## Mo [Im-3m], W on Mo's site at the 1/2⟨111⟩ screw dislocation, Burgers vector 1/2⟨111⟩, line along ⟨111⟩, one defect per 8.1 Å of line
PBEsol results
distance from W to its nearest atom (at the core): 2.67 Å
Löwdin charge of W (at the core): 0.13 e
distance of its best site from the core's centre: 10.4 Å
excess Voronoi volume of its best site in the clean core: -0.2 %

## Ta [Im-3m], W on Ta's site at the 1/2⟨111⟩ edge dislocation, Burgers vector 1/2⟨111⟩, line along ⟨112⟩, glide plane (110), one defect per 8.0 Å of line
PBEsol results
distance from W to its nearest atom (at the core): 2.66 Å
Löwdin charge of W (at the core): 0.12 e
distance of its best site from the core's centre: 3.1 Å
excess Voronoi volume of its best site in the clean core: -3.8 %

## Au [Fm-3m], W on Au's site at the 1/2⟨110⟩ 60° dislocation, Burgers vector 1/2⟨110⟩, line along ⟨110⟩, glide plane (111), one defect per 8.7 Å of line
PBEsol results
distance from W to its nearest atom (in the bulk): 2.84 Å
Löwdin charge of W (in the bulk): -0.20 e

## Si [Fd-3m], interstitial W at the 90° Shockley partial, Burgers vector 1/6⟨112⟩, line along ⟨110⟩, glide plane (111), core structure: glide set, with the double-period reconstruction, one defect per 15.4 Å of line
r²SCAN results
distance from W to its nearest atom (at the core, charge 0): 2.46 Å
Löwdin charge of W (at the core, charge 0): 0.14 e
distance of its best site from the core's centre (charge 0): 1.8 Å
excess Voronoi volume of its best site in the clean core (charge 0): 3.1 %

## Ir [Fm-3m], W on Ir's site at the 1/2⟨110⟩ 60° dislocation, Burgers vector 1/2⟨110⟩, line along ⟨110⟩, glide plane (111), one defect per 8.1 Å of line
PBEsol results
distance from W to its nearest atom (in the bulk): 2.68 Å
Löwdin charge of W (in the bulk): 0.17 e